Simulation summary

missing O atom with S added, near the boundary of amorphous Al2O3 on amorphous InGaZn4O7, in the amorphous Al2O3, 0.1 Å away from interface 1
functional: TASK
remark: one site in one model; one charge is only metastable; the glass itself may hold the carrier; the defect moves or rebonds away from this site; its depth differs with its charge; the same calculation in HSE06 missed its lab check
+4/+3 trap level above the valence band edge of amorphous InGaZn4O7: -0.11 eV
+4/+2 trap level above the valence band edge of amorphous InGaZn4O7: -0.35 eV
+3/+2 trap level above the valence band edge of amorphous InGaZn4O7: -0.60 eV

N on O's site with added H near the interface of amorphous HfO2 on amorphous InGaZn4O7, 2.7 Å into the amorphous InGaZn4O7 from interface 1
functional: DFT-r2SCAN
remark: one site in one model; a metastable level in HSE06; the glass itself may hold the carrier; the passivant doesn't stay bonded at the defect; the same calculation in HSE06 missed its lab check
+1/0 trap level above the valence band edge of amorphous InGaZn4O7: 0.18 eV